DFT results

Al4PtCo3 [P4/mmm] by r2SCAN => density of states N(E) averaged over approximately E_F ± 0.4 eV 0.452 states/eV per atom
Ba2SrAu [P4/mmm], neutral Au vacancy, 32-atom cell by HSE12 => density of states N(E) averaged over approximately E_F ± 0.4 eV 0.860 states/eV per atom